Simulation summary

At the PBEsol level, hexagonal CrSn₂(0001) (P6₂22, #180) (5.0 Å slab) shows a total magnetic moment per atom of 1.3 μB per atom.